Calculated properties

## bare (111)-oriented palladium surface, surface Pd atom (bonded to 9 Pd, and to In of the adsorbate; level with the adsorbate-free surface's top heavy atom; one of 3 alike) beside reacted InMe3 (split into CH3In (on Pd) and 2 × CH3 (on Pd)), surface coverage 0.95 nm⁻²
PBEsol ΔSCF on r2SCAN+rVV10 geometries results
remark: its lab check passed, but had no case like this; other products may be lower
core-level Pd 3d5/2 binding energy (from the Fermi level, calibrated to one measured line): 335.21 eV
core-level Pd 3d5/2 binding-energy shift (relative to the substrate's own line): 0.12 eV